Simulation summary

According to HSEsol, the neutral titanium self-interstitial in rhombohedral TiSn₃S₈ (space group R3̄m, #166) (periodic cell with 24 atoms) (remark: doubtful: a label or description may not fit the structure that was computed) has a theoretical electronic gap between occupied and empty levels of 0.000 eV. According to DFT (r2SCAN), a thin film exposing the (110) face of Ba₅Mg₄Ga (t_film ≈ 9 Å, surface ∥ parent {110}_cubic, outermost Ga → Sn) has a WF of 2.57 eV. At the B3PW91 level, monoclinic MoWS₂Se₂ (space group P2/m, #10) shows a median optical transition energy of 5.356 eV. At the vdW-DF2 level, an indium-on-tin substitution (next to 1 Ge and 3 Sn) in monoclinic SnGe₂ (space group Cm, #8) (1 of 12 replaced) (remark: doubtful: the average over energy may be far from the value at the Fermi level itself, and can even change the other way) shows an electronic DOS in a window of about ±0.4 eV centered on the Fermi energy of 0.113 states/eV per atom. At the DFT (PBEsol) level, monoclinic TiTa₂W₄ (space group C2/m, #12) shows an electronic DOS in a window of about ±0.2 eV centered on the Fermi energy of 0.777 states/eV per atom. At the DFT (r2SCAN) level, an iodine-on-selenium substitution (4-fold site) in orthorhombic BaScCuSe₃ (space group Cmcm, #63) (1 of 18 replaced) shows an energy of substitution of 1.75 eV. At the DFT (PBEsol) level, a thin film exposing the (101̄1) face of Fe₄Ni (t_film ≈ 8 Å, surface ∥ parent {733}_cubic, outermost Fe → Cu) shows an avg. NN distance rNN of 2.382 Å, a vertical height h between the lowest and highest atoms of 8.283 Å and a nearest-neighbour separation between a substitutional atom and the host film of 2.421 Å. According to PBEsol0, a neutral S-on-Sn antisite (next to 4 S and 2 Se) in Sn4S3Se4Te (space group Pm) (24-atom cell) has a theoretical largest gap near EF of 0.924 eV and a theoretical electronic gap between occupied and empty levels of 0.924 eV.